Computed values

Calculations on Al<sub>3</sub>Rh<sub>2</sub> [#164] with PBEsol+DMFT yield a long-time d-shell moment in the paramagnet (maximum over sites) of 0.027 μB, a largest unscreened (instantaneous) d-shell local moment of 1.095 μB and an effective mass enhancement of 1.043.
Calculations on epsilon-tricobalt nitride (biaxial ε<sub>∥</sub> = -2.25%, (11-20) plane) with PBEsol+DMFT yield a long-time d-shell moment in the paramagnet (maximum over sites) of 0.473 μB, a largest unscreened (instantaneous) d-shell local moment of 1.541 μB and an effective mass enhancement of 1.964.
With PBEsol+DMFT, we obtain for Pb<sub>2</sub>Rh [#140] a long-time d-shell moment in the paramagnet (maximum over sites) of 0.069 μB, a largest unscreened (instantaneous) d-shell local moment of 1.162 μB and an effective mass enhancement of 1.084.
With PBEsol+DMFT, we obtain for Al<sub>2</sub>NiSrZn [#107] a long-time d-shell moment in the paramagnet (maximum over sites) of 0.052 μB, a largest unscreened (instantaneous) d-shell local moment of 0.922 μB and an effective mass enhancement of 1.085.
Calculations on ordered Nb<sub>0.5</sub>Ta<sub>0.5</sub>WSi [#42] (in the HfTaW<sub>2</sub>Si<sub>2</sub> lattice) with PBEsol+DMFT yield a long-time d-shell moment in the paramagnet (maximum over sites) of 0.129 μB, a largest unscreened (instantaneous) d-shell local moment of 1.722 μB and an effective mass enhancement of 1.027.
With PBEsol+DMFT, we obtain for Ge<sub>2</sub>HfMo [#166] a long-time d-shell moment in the paramagnet (maximum over sites) of 0.321 μB, a largest unscreened (instantaneous) d-shell local moment of 1.843 μB and an effective mass enhancement of 1.209.
Calculations on CaCo<sub>2</sub>Si<sub>2</sub> [#139] (biaxial ε<sub>∥</sub> = +1.2%, (001) plane) with PBEsol+DMFT yield a long-time d-shell moment in the paramagnet (maximum over sites) of 0.089 μB, a largest unscreened (instantaneous) d-shell local moment of 1.356 μB and an effective mass enhancement of 1.236.
With PBEsol+DMFT, we obtain for V2SSe2Te [P3m1] a long-time d-shell moment in the paramagnet (maximum over sites) of 0.829 μB, a largest unscreened (instantaneous) d-shell local moment of 2.025 μB and an effective mass enhancement of 1.795.
With PBEsol+DMFT, we obtain for Ni<sub>2</sub>PdSe<sub>4</sub> [#65] a long-time d-shell moment in the paramagnet (maximum over sites) of 0.209 μB, a largest unscreened (instantaneous) d-shell local moment of 1.049 μB and an effective mass enhancement of 1.395.
Calculations on W3Ru [Pm-3m] with PBEsol+DMFT yield a long-time d-shell moment in the paramagnet (maximum over sites) of 0.110 μB, a largest unscreened (instantaneous) d-shell local moment of 1.552 μB and an effective mass enhancement of 1.042.
Calculations on Lu<sub>2</sub>PRu [#38] with PBEsol+DMFT yield a long-time d-shell moment in the paramagnet (maximum over sites) of 0.070 μB, a largest unscreened (instantaneous) d-shell local moment of 1.454 μB and an effective mass enhancement of 1.064.
With PBEsol+DMFT, we obtain for PtPd3 [P-6m2] a long-time d-shell moment in the paramagnet (maximum over sites) of 0.120 μB, a largest unscreened (instantaneous) d-shell local moment of 0.735 μB and an effective mass enhancement of 1.175.
Calculations on MnPt<sub>2</sub> [#71] (in the VPt<sub>2</sub> lattice) with PBEsol+DMFT yield a long-time d-shell moment in the paramagnet (maximum over sites) of 3.652 μB and a largest unscreened (instantaneous) d-shell local moment of 3.808 μB.
Calculations on NbS<sub>4</sub>W [#187] with PBEsol+DMFT yield a long-time d-shell moment in the paramagnet (maximum over sites) of 0.218 μB, a largest unscreened (instantaneous) d-shell local moment of 1.689 μB and an effective mass enhancement of 1.137.
With PBEsol+DMFT, we obtain for BaMoRuAs2 [I-4m2] a long-time d-shell moment in the paramagnet (maximum over sites) of 0.422 μB, a largest unscreened (instantaneous) d-shell local moment of 1.824 μB and an effective mass enhancement of 1.283.
With PBEsol+DMFT, we obtain for Ni<sub>5</sub>Pd [#65] a long-time d-shell moment in the paramagnet (maximum over sites) of 0.436 μB, a largest unscreened (instantaneous) d-shell local moment of 1.045 μB and an effective mass enhancement of 2.516.
Calculations on RuSi<sub>2</sub> [#140] with PBEsol+DMFT yield a long-time d-shell moment in the paramagnet (maximum over sites) of 0.000 μB, a largest unscreened (instantaneous) d-shell local moment of 1.419 μB and an effective mass enhancement of 1.063.
Calculations on OTaTi<sub>3</sub> [#221] with PBEsol+DMFT yield a long-time d-shell moment in the paramagnet (maximum over sites) of 0.106 μB, a largest unscreened (instantaneous) d-shell local moment of 1.585 μB and an effective mass enhancement of 1.152.
Calculations on HfTiZr6 [Cmmm] (on the lattice of HfTiNb6) with PBEsol+DMFT yield a long-time d-shell moment in the paramagnet (maximum over sites) of 0.227 μB, a largest unscreened (instantaneous) d-shell local moment of 1.648 μB and an effective mass enhancement of 1.042.
Calculations on Ni3In [Pm-3m] with PBEsol+DMFT yield a long-time d-shell moment in the paramagnet (maximum over sites) of 0.201 μB, a largest unscreened (instantaneous) d-shell local moment of 1.000 μB and an effective mass enhancement of 1.912.
Calculations on InPt<sub>2</sub>SbTi<sub>2</sub> [#122] with PBEsol+DMFT yield a long-time d-shell moment in the paramagnet (maximum over sites) of 0.063 μB and a largest unscreened (instantaneous) d-shell local moment of 1.600 μB.
With PBEsol+DMFT, we obtain for palladium diselenide [#14] a long-time d-shell moment in the paramagnet (maximum over sites) of 0.016 μB, a largest unscreened (instantaneous) d-shell local moment of 0.840 μB and an effective mass enhancement of 1.051.
Calculations on hexagonal vanadium disilicide with PBEsol+DMFT yield a long-time d-shell moment in the paramagnet (maximum over sites) of 0.207 μB, a largest unscreened (instantaneous) d-shell local moment of 1.832 μB and an effective mass enhancement of 1.220.
With PBEsol+DMFT, we obtain for Au<sub>2</sub>RhRu [#119] a long-time d-shell moment in the paramagnet (maximum over sites) of 0.646 μB, a largest unscreened (instantaneous) d-shell local moment of 1.704 μB and an effective mass enhancement of 1.427.